First-principles data

* trigonal Br6GeScTl (11-20) [P312], 14.0 Å film: HSE06 hybrid DFT E_vac − E_CBM 3.2 eV
* rhombohedral Al3InP3Sb (11-20) [R3m], 6.1 Å film: HSE06 hybrid DFT E_vac − E_CBM 4.8 eV
* YAgOSe [R-3m], (11-20) surface, 9.9 Å film: r2SCAN+rVV10 E_vac − E_CBM 3.9 eV
* hexagonal ordered In0.5Ga0.5S [P6_3mc], isolated sheet, 3 layers: r2SCAN+D3(BJ) (remark: doubtful) E_vac − E_CBM 5.1 eV
* rhombohedral F6MnNi (11-20) [R-3], 9.9 Å film: HSE06 hybrid DFT E_vac − E_CBM 8.6 eV
* BiSe2 [C2/m], sheet, 2 layers: HSEsol+SOC E_vac − E_CBM 4.3 eV
* Ba3NF3 [P21/m], (010) surface, 8.0 Å film: r2SCAN meta-GGA E_vac − E_CBM 0.9 eV
* monoclinic GaO3Sc (001) [C2/c], 5.3 Å film: r2SCAN meta-GGA E_vac − E_CBM 2.9 eV
* trigonal Ga3N2P (11-20) [P3m1], 5.1 Å film: r2SCAN meta-GGA E_vac − E_CBM 4.3 eV
* trigonal AgS2Y (11-20) [P3m1], 6.0 Å film: r2SCAN+D3(BJ)-ATM E_vac − E_CBM 3.0 eV
* In3GaPAs3 [Cm], (010) surface, 6.3 Å film: r2SCAN meta-GGA E_vac − E_CBM 4.5 eV
* trigonal BaO6PtRu (11-20) [P312], 5.3 Å film: r2SCAN meta-GGA E_vac − E_CBM 5.5 eV
* orthorhombic Mg2S2SeZn (110) [Cmc2_1], 12.0 Å film: DFT (PBEsol) E_vac − E_CBM 3.5 eV
* monoclinic CaI6Th [C2/m], isolated sheet, 3 layers: r2SCAN meta-GGA E_vac − E_CBM 3.6 eV
* GaRhSe3, neutral point defect V_Se (next to 1 Ga and 3 Rh) in a sheet, 20-atom cell: DFT-LDA (remark: doubtful) E_vac − E_CBM 4.7 eV
* trigonal BaMnO6Pt (11-20) [P312], 5.1 Å film: r2SCAN meta-GGA E_vac − E_CBM 5.8 eV